First-principles data

harmonic transition-state theory on RPBE//rev-vdW-DF2 run on reaction Al(EtCp)Cl2* → Al(EtCp)Cl* + Cl* on Al/Ir-terminated IrAl(110) finished: log10 of the forward rate constant in s⁻¹ (200 °C) = 8.8, log10 of the forward rate constant in s⁻¹ (300 °C) = 9.5, log10 of the forward rate constant in s⁻¹ (400 °C) = 10.0, log10 of the backward rate constant in s⁻¹ (300 °C, per site at unit coverages) = 8.6, log10 of the reaction probability per collision from the gas (300 °C) = -0.6
DFT-HSE06 run on interstitial O in amorphous In-Ga-Zn oxide (In:Ga:Zn = 2:1:1), at a site where it rests at charge 0 as a peroxide ion, with O bonded to Ga at 1.87 Å, In at 2.22 Å, and O bonded to Zn at 2.12 Å, In at 2.13 Å, In at 2.50 Å (remark: a learned potential made the glass; not checked against measurements, and a related check on crystals missed; the RPA puts such levels lower in energy; one site in one model; includes a lasting rearrangement of the glass) finished: transition level below conduction band (0/-2) = 1.00 eV
scalar-relativistic ωB97M-V run on pair of neutral V and Hg atoms in vacuum, for the lowest-energy unrestricted determinant found (remark: unlike r2SCAN's) finished: net number of unpaired spins (0.6 Å apart) = 1, net number of unpaired spins (1.2 Å apart) = 3
HISS run on m-HfO2, N substitutional on O (NO), O site in a shell of 3 Hf, mean radius 2.08 Å, charge states +1 and 0 with net moments of 0 μB and 1 μB respectively (remark: one charge is never the lowest (negative U); a lower electronic state was found; one vibration describes it poorly; the host also self-traps holes; such barriers missed their lab check, and real ones can be far lower) finished: classical capture barrier from the configuration-coordinate curves (hole capture at charge 0) = 0.08 eV
LAK on r2SCAN geometries run on indium zinc oxide (amorphous, 5 In per 1 Zn), In atom (bonded to 5 O and 1 H; to 6 O without the defect; 2.28 Å from the defect) at an O vacancy holding two H (charge +2; as one H on metal and a hydroxyl; the missing O was bonded to 3 In; nearest metals In at 2.1 Å, In at 2.1 Å, In at 2.3 Å, In at 3.4 Å and In at 3.6 Å) (remark: such values missed their lab check, which had only other elements; a learned potential made the glass; includes a lasting rearrangement of the glass; the sign means little, as η is near 1) finished: quadrupole coupling C_Q of ¹¹⁵In = 154 MHz
scalar-relativistic CCSD(T) run on pair of neutral He and Os atoms in vacuum, lowest electronic state found, relative to the separated-atom limit (remark: not checked against measurements) finished: interaction energy (0.1 Å apart) = 9337.1 eV, interaction energy (0.125 Å apart) = 6375.0 eV, interaction energy (0.15 Å apart) = 4547.5 eV, interaction energy (0.2 Å apart) = 2515.5 eV, interaction energy (0.25 Å apart) = 1528.3 eV, interaction energy (0.3 Å apart) = 1000.2 eV
r2SCAN-D4//ωB97X-D3(BJ) run on the gas-phase dissociation Li(dmae) → Li + dmae, dmae: 2-dimethylaminoethoxo (remark: not checked against measurements) finished: bond dissociation energy at 0 K = 3.80 eV
DFT-HSE06 run on wurtzite GaN (P63mc), S migration by the interstitial mechanism, path: the lowest for long-range travel within one plane, charge 0 (remark: a rival form or path lies close; not checked against measurements) finished: lowest principal value of the saddle's elastic dipole less the ground state's orientation average (positive if it expands the crystal) = -5.1 eV, middle principal value of the saddle's elastic dipole less the ground state's orientation average (positive if it expands the crystal) = -3.4 eV, highest principal value of the saddle's elastic dipole less the ground state's orientation average (positive if it expands the crystal) = 6.0 eV
DFT-r2SCAN run on 4H-SiC, pair made of a B substitutional on C and an O substitutional on C (BC–OC), 4H polytype, charge +1, Cs symmetry, local vibrational mode: the only one, mainly a stretch of Si-B (remark: may lie within the host's longitudinal optical band) finished: harmonic wavenumber = 983 cm-1, harmonic wavenumber (¹⁰B in place of ¹¹B at the defect's B) = 1016 cm-1, harmonic wavenumber (³⁰Si in place of ²⁸Si at a Si 1.85 Å from the defect's B) = 978 cm-1
DFT-HSE06 run on Ni_i (within the layer) in free-standing single-layer GaSe (remark: not checked against measurements) finished: binding energy of the free neutral atom to the sheet (positive if bound) = 2.62 eV
r2SCAN + Boltzmann transport run on rock-salt NbC (Fm-3m) (remark: this method missed its lab check; the mean free path is too short for Boltzmann transport to be reliable) finished: electron mean free path at 295 K, as ρλ over the phonon-limited resistivity = 2.92 nm, current-weighted electron mean free path at 295 K = 3.05 nm
DFT-r2SCAN run on β-Ga2O3 (space group C2/m) doped with 3.2×10²¹ cm⁻³ B (8.33% substitution on the Ga sublattice), uncharged dopants in a regular array, each next to 4 oxygen atoms, r2SCAN lattice as before doping, SOC ignored (remark: the same calculation in HSE06 missed its lab check; other states lie between the host-like edges) finished: calculated change in the band gap on doping (between the host-like band edges) = 0.157 eV
LDA on r2SCAN geometries run on Cu (Fm-3m), 1/6[11-2](111) slip, ε∥ = +2% (biaxial, in-plane, tension positive) (remark: not checked against measurements) finished: unstable stacking fault energy (relaxed only along the normal) = 225 mJ/m², fault energy after the whole slip (relaxed only along the normal) = 59.8 mJ/m²
r2SCAN-D4//ωB97X-D3(BJ) run on reaction GeBr3I(g) + e⁻ → GeBr2I⁺(g) + Br⁻(g) + e⁻ (remark: not checked against measurements) finished: thermochemical threshold energy at 0 K = 7.61 eV
r2SCAN+rVV10 run on wz-GaN:Sc (25 at.% of cations) with Sc in unbroken [0001] columns, zero stress, Ga36Sc12N48 supercell, homogeneous polarization switching via the layered hexagonal phase finished: volume per cation site (at the transition state) = 23.05 Å³, c/a ratio (at the transition state) = 1.336, calculated band gap (at the transition state) = 1.93 eV
HSE06 on r2SCAN geometries run on gallium zinc oxide (amorphous, 2 Ga per 1 Zn), Ga atom (neighbours O at 1.83, 1.84, 1.86 and 1.88 Å; nearest metal Zn at 3.03 Å; 4.47 Å from the defect) at an O vacancy (charge +1; the missing O was bonded to 2 Ga and 1 Zn; nearest metals Ga at 1.6 Å, Zn at 2.0 Å, Ga at 2.5 Å, Zn at 2.9 Å and Ga at 3.1 Å) (remark: not checked against measurements; a learned potential made the glass; this method's Ga and In couplings were 30 to 70% too small in two measured radicals; the isotropic part lacks core polarization; this form is never the stable one in HSE06) finished: isotropic ⁶⁹Ga hyperfine coupling = 80.0 MHz, principal ⁶⁹Ga hyperfine value (smallest in size) = 77.0 MHz, principal ⁶⁹Ga hyperfine value (middle in size) = 77.0 MHz, principal ⁶⁹Ga hyperfine value (largest in size) = 86.0 MHz
DFT-r2SCAN run on diamond cubic Si, substitutional N (NSi), charge 0, C3v symmetry, local vibrational mode: the only one, 2-fold degenerate finished: share of the mode's kinetic energy (on the defect's N) = 0.78, share of the mode's kinetic energy (on a Si 1.84 Å from the defect's N, the higher in share of 2 such) = 0.07, share of the mode's kinetic energy (on a Si 1.84 Å from the defect's N, the lower in share of 2 such) = 0.07, share of the mode's kinetic energy (on a Si 1.85 Å from the defect's N) = 0.07
DFT-r2SCAN run on N on O's site in amorphous In-Zn oxide (In:Zn = 1:3), Fermi level at the conduction band minimum, against ½N2 and ½O2 (remark: a learned potential made the glass; not checked against measurements, and a related check on crystals missed) finished: standard deviation over sites of the formation energy (charge +1) = 0.54 eV, standard deviation over sites of the formation energy (charge -1) = 0.24 eV
ωB97X-D3(BJ) run on gaseous ZnH(vinyl)⁻, doublet, anion of: hydrido(vinyl)zinc (remark: more diffuse functions might bind the anion more; the ion is at best metastable) finished: Zn-H distance (center to ligand) = 1.612 Å, Zn-C distance (center to ligand) = 2.010 Å, C-Zn-H angle = 132 degrees
r2SCAN+rVV10 run on 4-layer stack of InSe in AbbA BccB CaaC BccB stacking, bottom-up stacking notation, uppercase anions (remark: not checked against measurements) finished: valence band maximum relative to the vacuum above (at 0.11 of the way from Γ to K) = -5.722 eV, share of the valence band maximum on layer 1 from the bottom = 16 %, share of the valence band maximum on layer 2 from the bottom = 35 %, share of the valence band maximum on layer 3 from the bottom = 34 %, share of the valence band maximum on layer 4 from the bottom = 15 %, conduction band minimum relative to the vacuum above (at Γ) = -4.551 eV
transition-state theory on PBE0-D3(BJ) run on gas-phase reaction GaCl2(NEt2) → GaCl2(NHEt) + C2H4 (remark: not checked against measurements) finished: log10 of the high-pressure rate constant in s⁻¹ (200 °C) = -18.4, log10 of the high-pressure rate constant in s⁻¹ (300 °C) = -12.8, log10 of the high-pressure rate constant in s⁻¹ (400 °C) = -8.8
LAK on r2SCAN geometries run on amorphous InGaZnO_x (In/Ga/Zn molar ratio 1/4/1), Ga atom (bonded to 4 O at 1.82 to 1.85 Å), non-defective cell, melt-quench realization 1 (remark: such values missed their lab check; a learned potential made the glass) finished: quadrupole coupling C_Q of ⁷¹Ga = 19.5 MHz
DFT-r2SCAN run on W substituting for Si at the (114)[1-10] symmetric tilt grain boundary in C11b WSi2, substituting on the most open Si site, one antisite atom per 0.82 nm² (remark: not checked against measurements; the antisite atom relaxes over 1 Å off that site) finished: segregation energy from a substitutional site in bulk WSi2 (negative if bound) = -2.66 eV
vdW-DF2 run on SiH3(NEt2) adsorbed on bare Co(0001), coverage 1.19 per nm², reacted: split into SiC4H11N (on Co) and 2 × H (on Co), 2 Si-H bonds opened (remark: the same calculation in r2SCAN+rVV10 missed its lab check; other products may be lower) finished: reactive adsorption energy from the gas (negative if exothermic) = -1.25 eV